First-principles data

We ran SevenNet-l3i5 (machine-learned potential) on Mg4Zn2CdO7 (space group C2/m) and found that its B0 is 154 GPa.